Q: What does r2SCAN+rVV10//rev-vdW-DF2 give for SiH2Cl on nickel-terminated δ-Ni2Si(100) (axes b < a < c) with a pre-existing CO coverage of 5.7 per nm² (1.05 nm² cell) (remark: the same calculation in rev-vdW-DF2 missed its lab check on clean surfaces; the layer rearranges into a higher form than its reference, and a lower one may exist)?
A: The formation energy (against SiH4(g), HCl(g) and H2(g)) is -2.23 eV and the change in adsorption energy from the clean surface (positive if weaker) is 0.84 eV.

Task: estimate the HSE06 ΔSCF result for an O atom (bonded to 1 Zn at 1.98 Å and 3 Hf at 2.06 to 2.55 Å; 2.1 Å from the defect's centre; 1.8 Å into the amorphous HfO2 from the interface) at an O vacancy (charge 0; 0.1 Å into the amorphous HfO2 from the interface) in a stack of a-HfO2/a-In3GaZn2O8 stack (remark: atoms' shifts narrowly missed their lab check; one small model of the interface).
Answer: core-level O 1s binding-energy shift (relative to the mean line inside the amorphous HfO2 without the defect) 0.11 eV

Q: What does LDA on r2SCAN+rVV10 geometries give for a short-circuited ZrN(111)/HfO2(001)/ZrN(111) capacitor with a polar Pca2_1 film and N-terminated electrodes (8 cation planes thick, rock-salt ZrN strained to fit the film, abrupt single-domain model, polarization counted from cubic fluorite) (remark: the same calculation in HSE06 missed its lab check; the electrode is strained by up to 6.9%; an electrode reconstructed)?
A: The hole barrier (interface that the polarization points toward) is 0.80 eV.

Task: estimate the ωB97M-V/SMD//B3LYP-D4 result for the hydrolysis of the Si–H bond of the silicon cluster model Si(SiH3)3-H in water (no further explicit waters, etchant at 1 mol/L, direct path with no adduct) (remark: this method missed its lab check).
Answer: gas-phase electronic part of the Gibbs energy barrier at 25 °C 167.4 kJ/mol, continuum solvation part of the Gibbs energy barrier at 25 °C 3.0 kJ/mol, zero-point part of the Gibbs energy barrier at 25 °C -6.1 kJ/mol, thermal enthalpy part of the Gibbs energy barrier at 25 °C -2.4 kJ/mol and entropic (-TΔS) part of the Gibbs energy barrier at 25 °C 27.7 kJ/mol

Q: What does LAK on r2SCAN geometries give for an O atom (bonded to 4 Ga; 3.18 Å from the defect) at interstitial H (charge +1; as a hydroxyl; nearest metals Ga at 2.3 Å, Ga at 2.4 Å, Ga at 2.7 Å, Ga at 2.9 Å and Ga at 3.1 Å) in amorphous Ga-Zn mixed oxide with a molar Ga-to-Zn ratio of 5:1 (remark: such values missed their lab check; a learned potential made the glass; the sign means little, as η is near 1)?
A: The quadrupole coupling C_Q of ¹⁷O is -2.65 MHz.

Q: What does r2SCAN on HSE06 geometries give for Li on Mg's site next to Li on Mg's site in MgO (Fm-3m) (charge -1, spin 1/2, about C2v symmetry, nucleus: Li with 5 O at 2.02 to 2.19 Å, part of the defect, 2.33 Å from the atom with the most spin, mean of 2 alike) (remark: HSE06, which gave the structure, may spread the hole too far)?
A: The isotropic ⁷Li hyperfine coupling a is -3.16 MHz, the axial ⁷Li hyperfine coupling b (A∥ = a + 2b) is 1.23 MHz, the quadrupole coupling eQVzz/h of ⁷Li is -0.03 MHz and the net spin on the atom (in its Voronoi cell) is -0.001 electrons.

Q: What does r2SCAN meta-GGA give for a complex of a substitutional aluminum atom and an oxygen interstitial defect in diamond-cubic Ge (at the measured lattice, charge -1, Cs symmetry, local vibrational mode: the 4th highest of 4, an asymmetric Ge-Al-Ge stretch)?
A: The share of the mode's kinetic energy (on the defect's Al) is 0.76, the share of the mode's kinetic energy (on a Ge 2.42 Å from the defect's Al, the higher in share of 2 such) is 0.12, the share of the mode's kinetic energy (on a Ge 2.42 Å from the defect's Al, the lower in share of 2 such) is 0.11 and the angle of the motion from a ⟨110⟩ direction (for the defect's Al) is 2 degrees.

Q: What does DD-PBE0 on HSE06 geometries give for a complex of a substitutional strontium impurity at the zirconium site and an oxygen vacancy defect in monoclinic O2Zr (P2_1/c) (charge +1, spin 1/2, on the O site with 3 Zr at a mean 2.09 Å, about C1 symmetry) (remark: this charge is never the stable one)?
A: The net spin on all the O atoms is 1.03 electrons, the net spin on all the Sr atoms is 0.01 electrons and the net spin on all the Zr atoms is -0.03 electrons.

Q: What does DD-r2SCAN give for a complex of a substitutional silicon impurity at the gallium site and a gallium vacancy defect in wurtzite GaN (net spin 1 μB at charge +1 and 2 μB at charge 0) (remark: the spin is unsure; may be a broken-symmetry spin state; the carrier's state changes on the way, so the curve is extrapolated; the carrier changes its orbital on the way; from an extrapolated curve; such barriers missed their lab check, and real ones can be far lower)?
A: The classical capture barrier from the configuration-coordinate curves (electron capture at charge +1) is 1.56 eV.

Task: estimate the r2SCAN meta-GGA result for (111) cleavage through a layer of interstitial H in Rh (Fm-3m) (8.0 H per nm² or 1 per 2 primitive cells of the plane, neutral cell, cut between atomic planes 2.19 Å apart).
Answer: change in the relaxed work of separation per H atom (its segregation energy from the crystal to the new surface, negative if it embrittles) -0.83 eV and relative change in the relaxed work of separation (from the pure crystal's) -23.3 %

Q: What does HSE06-D3(BJ)//r2SCAN+rVV10 with a CCSD(T) cluster correction give for the reaction O-H* + O-AlMe(OiPr)* → (O)2Al(OiPr)* + CH4 (later ligand exchange; following O-H* + AlMe2(OiPr) → O-AlMe(OiPr)* + CH4; the grafted Al is bonded to one O and one OH of the surface) on α-cristobalite SiO2(101) with 4.9 single silanols per nm² (1.63 nm² cell) (remark: not checked against measurements)?
A: The reaction energy (to the separated products) is -0.59 eV, the reaction energy (to the adsorbed products, before desorption) is -0.75 eV and the desorption energy of the gaseous product is 0.16 eV.

Q: What does HSE06 ΔSCF on r2SCAN+rVV10 geometries give for a C atom (bonded to 3 C and Ru) of intact adsorbed Ru(EtCp)2 on pristine (0001) facet of β-phase Si3N4 (coverage 0.67 per nm²) (remark: its lab check passed, but had no case like this; the surface is metastable, as it has a lower form; partly dissociated, with a bond stretched by over 18%; less sure, as electrons probably drifted into a level that the hole pulls down)?
A: The core-level C 1s binding energy (from the vacuum level of the adsorbate-free surface, calibrated to one measured line) is 291.12 eV.

Task: estimate the r2SCAN+rVV10 result for the H-covered 4H-SiC(0001) face (H:Si = 1:1 in the top layer) after 12.2 H per nm² are replaced by Cl (0.98 nm² cell) (remark: a rebuilt layer, which a real surface needn't reach; on the hexagonally stacked one of this polytype's two terraces).
Answer: number of broken back bonds in the cell 12

Q: What does harmonic transition-state theory on RPBE//rev-vdW-DF2 give for Ru–ring bond cleavage in Ru(cyclo[CCHCHCHCH])(CH3)(CO)2* on Ru(0001) to give adsorbed Ru(CH3)(CO)2 and adsorbed cyclo[CCHCHCHCH] (remark: a ligand is bound by another atom than usual; an adsorbate's ring lies on the surface, and has nearly left its metal)?
A: The log10 of the forward rate constant in s⁻¹ (200 °C) is 2.2, the log10 of the forward rate constant in s⁻¹ (300 °C) is 4.0 and the log10 of the forward rate constant in s⁻¹ (400 °C) is 5.4.

Q: What does r2SCAN-D4/SMD//B3LYP-D4 give for H2O2-induced Si–Ge bond oxidation with F⁻ participation in aqueous medium for a cluster mimicking SiGe (Si(OH)3-GeH3) (3 further explicit waters, etchant at 1 mol/L, its parts already together, multistep oxidation) (remark: this method missed its lab check)?
A: The Gibbs energy of the reactant complex relative to the separated reactants (25 °C) is -3.7 kJ/mol, the Gibbs energy of the first transition state relative to the separated reactants (Si-F forms, 25 °C) is 29.4 kJ/mol, the Gibbs energy of the first intermediate relative to the separated reactants (adduct, 25 °C) is 17.2 kJ/mol, the Gibbs energy of the second transition state relative to the separated reactants (Si-Ge breaks, 25 °C) is 26.4 kJ/mol, the Gibbs energy of the second intermediate relative to the separated reactants (with the bond broken and a new group on the center, 25 °C) is -9.1 kJ/mol and the Gibbs energy of the third transition state relative to the separated reactants (Ge-O forms, O-O breaks and H transfer, 25 °C) is 12.3 kJ/mol.

Q: What does r2SCAN molecular dynamics give for one impact of a neutral 25 eV Ar atom on initially bare monoclinic HfO2(-111), after adding 5.3 HF per nm² (incident along the normal, on a line that passes 1.68 Å from H 0.8 Å below the top and 1.51 Å from O 1.7 Å below the top, slab at 0 K, depths below the host's highest atom, negative above it) (remark: the total energy wasn't well conserved; one trajectory, not a mean)?
A: The kinetic energy of the slab (at 1.2 fs) is 0.00 eV, the kinetic energy of the slab (at 7.1 fs) is 0.00 eV, the kinetic energy of the slab (at 13 fs) is 0.00 eV, the kinetic energy of the slab (at 18.9 fs) is 0.11 eV, the kinetic energy of the slab (at 26.2 fs) is 1.24 eV and the kinetic energy of the slab (at 31.7 fs) is 5.11 eV.

Q: What does PBEsol on r2SCAN geometries give for Sc solute in MoP (P-6m2) (rich limits set by the pure elements or spontaneous vacancies, ignoring other compounds) (remark: the same calculation in r2SCAN missed its lab check; this route is in doubt)?
A: The equilibrium activation energy of diffusion by Mo vacancies, from its most stable site (Mo-rich) is 6.46 eV and the equilibrium activation energy of diffusion by Mo vacancies, from its most stable site (P-rich) is 4.93 eV.

Task: estimate the r2SCAN+rVV10 result for the band of the bend of OH bonded to three Al (the higher in wavenumber of 2 such; 3 modes per cell) at the reacting site before the step O-H* + SiMe3(NMe2) → O-SiMe3* + HNMe2 on hydroxylated α-Al2O3(1-102) with terminal and bridging OH densities of 4.1 and 4.1 nm⁻² (1.2 nm² cell) (remark: not checked against measurements).
Answer: infrared intensity (per cell, field normal to the surface) 4.1 km/mol

Q: What does HISS give for an O vacancy with added 2 F near the interface of orthorhombic Hf0.5Zr0.5O2(100) on amorphous Al2O3 (0.7 Å into the amorphous Al2O3 from interface 1) (remark: one site in one model; not checked against measurements)?
A: The binding energy (positive if bound) relative to 2 free F atoms (charge +1 before and after) is 8.84 eV, the binding energy (positive if bound) relative to 2 free F atoms (charge 0 before and after) is 12.68 eV and the binding energy (positive if bound) relative to 2 free F atoms (Fermi level at the CBM of orthorhombic Hf0.5Zr0.5O2) is 12.68 eV.

Q: What does r2SCAN meta-GGA give for an O atom (bonded to 4 Zn; 2.92 Å from the defect) at an O vacancy holding one H (charge -1; as H on metal; the missing O was bonded to 1 In and 3 Zn; nearest metals Zn at 1.9 Å, Zn at 2.0 Å, Zn at 2.1 Å, In at 2.6 Å and Zn at 3.1 Å) in amorphous In-Zn mixed oxide with a molar In-to-Zn ratio of 1:5 (remark: such values missed their lab check; a learned potential made the glass; metals trap two of the electrons, and in HSE06 such forms are almost never as stable as charge +1)?
A: The quadrupole coupling C_Q of ¹⁷O is 0.59 MHz and the field-gradient asymmetry η is 0.39.

Q: What does r2SCAN meta-GGA give for a Ga atom (bonded to 4 O at 1.84 to 1.88 Å) in amorphous 1:4:1 indium-gallium-zinc oxide (defect-free, quenched sample 8) (remark: such values missed their lab check; a learned potential made the glass)?
A: The quadrupole coupling C_Q of ⁷¹Ga is 19.5 MHz and the field-gradient asymmetry η is 0.74.

Task: estimate the DD-r2SCAN result for a complex of a substitutional beryllium impurity at the gallium site and a substitutional chlorine impurity at the oxygen site in β-Ga2O3 (in its lowest form at each charge) (remark: not checked against measurements).
Answer: relaxation volume (charge 0) 1.2 Å³, slope of the formation energy with tensile biaxial strain in the (001) plane (charge 0) 77 meV/% and slope of the formation energy with tensile strain under uniaxial stress along [100] (charge 0) 33 meV/%

Task: estimate the r2SCAN+rVV10 result for the reaction O-H* + La(iPrCp)3 → O-La(iPrCp)2* + iPrCpH (first ligand exchange) on hydroxylated hexagonal La2O3(0001), with 10.0 OH per nm² (1.20 nm² cell) (remark: crowded by its periodic images).
Answer: Bader charge of the reacting H atom at the transition state 0.37 e and Bader charge of the reacting La atom at the transition state 2.02 e

Task: estimate the G0W0@ωB97X-D3(BJ)//ωB97X-D3(BJ) result for gaseous InCl3(AsH3) (name: (arsine)trichloroindium).
Answer: binding energy of occupied level 1 (counted from the highest, with levels of like energy grouped) 11.2 eV